Simulation summary

amorphous In-Ga oxide (In:Ga = 1:2), H atom (of a hydroxyl; nearest O at 0.977 and 1.82 Å; its O has Ga at 1.88 Å (which has 5 O), Ga at 1.88 Å (5 O)) at interstitial H (charge -1; as a hydroxyl; nearest metals Ga at 2.4 Å, Ga at 2.4 Å, Ga at 2.5 Å, In at 2.6 Å and Ga at 3.1 Å) by LAK on r²SCAN geometries (remark: such values missed their lab check, which had only other elements; a learned potential made the glass; metals trap two of the electrons, and in HSE06 such forms are almost never as stable as charge +1; includes a lasting rearrangement of the glass) → C_Q(²H) 0.243 MHz, quadrupole asymmetry parameter η 0.13
amorphous Ga-Zn-O with Ga:Zn = 5:1, H atom (of a hydroxyl; nearest O at 0.977 and 1.92 Å; its O has Ga at 1.84 Å (which has 4 O), Ga at 1.95 Å (5 O)) at interstitial H (charge +1; as a hydroxyl; nearest metals Ga at 2.4 Å, Ga at 2.4 Å, Ga at 2.8 Å, Zn at 2.9 Å and Ga at 3.0 Å) by HSE06 on r²SCAN geometries (remark: such values missed their lab check, which had only other elements; a learned potential made the glass) → C_Q(²H) 0.260 MHz, quadrupole asymmetry parameter η 0.09
amorphous oxide with a metal composition of In:Ga:Zn = 3:2:1, H atom (of a hydroxyl; nearest O at 1.008 and 1.63 Å; its O has Ga at 1.99 Å (which has 5 O), In at 2.25 Å (6 O), In at 2.28 Å (6 O)) at interstitial H (charge +1; as a hydroxyl; nearest metals In at 2.6 Å, In at 2.6 Å, Ga at 2.6 Å, Ga at 2.7 Å and In at 3.0 Å) by DFT (r2SCAN) (remark: such values missed their lab check, which had only other elements; a learned potential made the glass) → C_Q(²H) 0.179 MHz, quadrupole asymmetry parameter η 0.07
amorphous oxide with a metal composition of In:Ga:Zn = 1:2:1, H atom (neighbours Zn at 1.78 Å (which has 4 O), In at 1.85 Å (5 O); nearest O at 2.27 and 2.36 Å) at an O vacancy with one H 2.3 Å away (charge -1; as H on metal; the missing O was bonded to 1 In, 2 Ga and 1 Zn; the metals nearest to the vacant site are Ga at 1.6 Å, In at 1.7 Å, Ga at 2.5 Å, Zn at 2.6 Å and In at 3.7 Å) by LAK on r²SCAN geometries (remark: such values missed their lab check, which had only other elements; a learned potential made the glass; metals trap two of the electrons, and in HSE06 such forms are almost never as stable as charge +1) → C_Q(²H) 0.068 MHz, quadrupole asymmetry parameter η 0.19